Simulation summary

γ-InSe (R3m) with 3.12 % of the Se atoms substituted by P, i.e. 5.3×10²⁰ P per cm³, bulk layered crystal, periodic array of neutral dopants, site beside 3 In (in its layer's lower half, along z), at the undoped r2SCAN+rVV10 lattice, site symmetry 3m, no spin-orbit coupling | TASK on r2SCAN+rVV10 geometries (remark: not checked against measurements; another form is close in energy, and other methods may prefer it) | E_V(doped) − E_V(undoped) with the host cores aligned 0.139 eV | VBM spectral weight 90 % | P-projected weight of the valence-band edge 9.1 % | CBM shift upon doping, with host-core alignment 0.054 eV | remaining spectral weight at the bottom of the conduction band 99 % | P share of the CB edge 1.2 %
quartz-type germanium dioxide, Hf at the Ge position neighboring an interstitial H atom (Hf(Ge)–H(i)), charge +1, C1 symmetry, local vibrational mode: the highest of 3, mainly a stretch of O-H | PBEsol at r2SCAN's lattice (remark: rough, as the stretch pulls hard on its neighbours) | harmonic vibrational frequency 2404 cm⁻¹
Os2Al3 (I4/mmm, No. 139), randomly distributed Os_Al substitutional defects, 6.0 per 100 lattice sites, or 10% of the Al sites, begun with parallel moments | LDA on PBEsol geometries | largest local magnetic moment magnitude 1.01 μ_B
wurtzite BeO (P63mc), F on O's site, net spin 0 μB at charge +1 and 1 μB at charge 0 | DD-r2SCAN (remark: one charge is never the lowest (negative U)) | charge-state transition level (+/0) referenced to the VBM 9.49 eV | charge-state transition level (+/0) under the CBM 2.22 eV